Simulation summary

Task: estimate the HISS result for a 2D form of SnGeSTe (Pm, #6) (2L).
Answer: conduction-band effective mass 0.19 m0

Q: What does vdW-DF-cx give for Ta₃NbPt₅ intermetallic (Imm2, #44)?
A: The mean density of states in a window of roughly ±0.4 eV centred on E_F is 0.887 states/eV per atom.

Q: What does MS-PBEl give for the (110) K₃NbO₂S₂ surface (Fmm2, #42) (film thickness 17.2 Å)?
A: The conduction band minimum below the vacuum level is 2.0 eV.

Q: What does optB88-vdW give for a (11-20) slab of hafnium sulfide (Hf₂S) (P-3m1, #164) (film thickness 10.3 Å)?
A: The work function is 3.7 eV.

Task: estimate the DFT-LDA result for gold aluminum sulfide (AuAlS₂) (P2/c, #13).
Answer: hole conductivity effective mass (directional harmonic mean) 0.351 m0

Q: What does DFT (PBEsol) give for F substituting for O in BaRuO3 (P63mc) (16.7% F)?
A: The mean density of states in a window of roughly ±0.4 eV centred on E_F is 0.531 states/eV per atom.

Q: What does DFT (PBEsol) give for MgSc₄Ag intermetallic (P4/mmm, #123)?
A: The mean density of states in a window of roughly ±0.2 eV centred on E_F is 1.897 states/eV per atom, the Hill-averaged shear modulus G_H is 24.54 GPa, the VRH-averaged elastic modulus E is 64.64 GPa, the elastic tensor component C11 is 86.18 GPa, the elastic tensor component C12 is 33.75 GPa and the elastic tensor component C13 is 55.04 GPa.

Q: What does MN15 give for diaboleite (H₄Pb₂CuO₄Cl₂)?
A: The calculated largest E_g near the Fermi energy is 4.646 eV, the calculated HOMO-LUMO energy gap ΔE_HL is 4.646 eV and the maximum spin magnetic moment on a single atom is 0.717 μB.

Task: estimate the DFT (PBEsol) result for Ni-site Al (AlNi) in barium nickel oxide (Ba₃NiO₄) (R-3c, #167) (1 out of 4).
Answer: net magnetic moment of the simulation cell (spin only) 5 μB and maximum spin magnetic moment on a single atom 1.141 μB

Q: What does HISS+SOC give for a (110) slab of Nb₃Rh intermetallic (Fm-3m, #225) (film thickness 9.0 Å)?
A: The work function is 4.6 eV.

Task: estimate the hybrid DFT (HSE06) result for a (100) slab of thallium indium selenide (TlInSe) (C2/m, #12) (film thickness 21.6 Å) (remark: doubtful: it includes the strain energy of another functional's geometry).
Answer: γ_surf 0.2 J/m^2

Q: What does DFT (r2SCAN) give for Cu-site Hg (HgCu) in chalcopyrite CuInTe₂ (1 out of 10)?
A: The lattice constant a is 6.280 Å, the lattice parameter c is 12.60 Å, the mean dopant-site bond length (CN = 4) is 2.844 Å and the change in cell volume per atom is 2.471 %.

Task: estimate the MACE-MPA-0 (machine-learned potential) result for W₅Mo₇ intermetallic (C2/m, #12).
Answer: formation energy 0.0 eV atom⁻¹

Task: estimate the BLYP result for a neutral Zn-site vacancy (VZn) (site 1 of 2) in magnesium cadmium zinc oxide (Mg₃Cd₂Zn₂O₇) (Cm, #8) (42-atom host supercell).
Answer: net magnetic moment of the simulation cell (spin only) 1.998 μB and maximum spin magnetic moment on a single atom 0.331 μB

Task: estimate the hybrid DFT (HSE06) result for copper bismuth selenide (Cu₃BiSe₄) (Pmn2₁, #31).
Answer: mean density of states in a window of roughly ±0.4 eV centred on E_F 0.463 states/eV per atom

Task: estimate the DFT (PBEsol) result for a film with its surfaces parallel to the (001) planes of La₃Pt₂Cu₄ intermetallic (film thickness ca. 8 Å, Miller–Bravais indices {10-11} in the hexagonal parent, Ag substitution at the outermost Cu positions).
Answer: average nearest-neighbor distance ⟨d_NN⟩ 2.707 Å, thickness d from the bottommost to the topmost atom 6.723 Å and nearest-neighbour separation between a substitutional atom and the host film 2.721 Å